First-principles data

formula; space group; system; method; density of states within about 0.4 eV of the Fermi level [states/eV per atom]; spin polarisation near the Fermi level [%]; largest spin moment on one atom [μB]
Fe3B (triiron boride); No. 121; ε_biax = +1.5% in the (001) plane; HISS; 0.244; -28.98; 3.023